First-principles data

| Crystal | Case | Functional | Remark | Result |
|---|---|---|---|---|
| 2H-phase MoTe<sub>2</sub> (P63/mmc) with 2.08% I-for-Te substitution (dopant concentration 5.4×10²⁰ cm⁻³) | bulk layered structure, periodically repeated neutral impurities, r2SCAN+rVV10 lattice of the pure host, spin-orbit coupling not included | LAK on r2SCAN+rVV10 geometries | not checked against measurements | number of free electrons donated by each dopant atom 1 |
| InGaZnO4 (R3m) with Ta on 4% of the In sites (4.9×10²⁰ cm⁻³) | crystal with Ga and Zn in separate layers, periodic array of neutral dopants, at the undoped r2SCAN lattice, no spin-orbit coupling | TASK on r2SCAN geometries | not checked against measurements | number of free electrons donated by each dopant atom 2 |
| BAs (space group F-43m) doped with 5.7×10²⁰ cm⁻³ Te occupying 1.56% of the As sublattice | neutral dopants in a periodic supercell, undoped r2SCAN lattice parameters, without SOC | DFT-r2SCAN | not checked against measurements | number of free electrons donated by each dopant atom 1 |
| BP (space group F-43m) doped with Te to 1.3×10²¹ cm⁻³ (3.12% substitution of P) | neutral dopants in a periodic supercell, undoped r2SCAN lattice parameters, without SOC | HSE06 on r2SCAN geometries | not checked against measurements | number of free electrons donated by each dopant atom 1; computed bandgap of the undoped material 1.961 eV |
| rutile GeO2 (P42/mnm) with F on 2.08% of the O sites (1.5×10²¹ cm⁻³) | periodic array of neutral dopants, at the undoped r2SCAN lattice, no spin-orbit coupling | LAK on r2SCAN geometries | not checked against measurements | number of free electrons donated by each dopant atom 1 |
| AlP (space group F-43m) doped with 3.8×10²⁰ cm⁻³ Te occupying 1.56% of the P sublattice | neutral dopants in a periodic supercell, undoped r2SCAN lattice parameters, without SOC | DFT-r2SCAN | not checked against measurements | number of free electrons donated by each dopant atom 1 |
| Ga_Mg-doped MgZnO<sub>2</sub> (Pmc21) at 12.5% site fraction, 2.6×10²¹ Ga/cm³ | ordered alloy, neutral dopants in a periodic supercell, undoped r2SCAN lattice parameters, without SOC | HSE06 on r2SCAN geometries | not checked against measurements | number of free electrons donated by each dopant atom 1; computed bandgap of the undoped material 3.845 eV |